Simulation summary

With DFT-r2SCAN, we obtain for SrCuC [No. 2] a volume of 18.5 Å³/atom.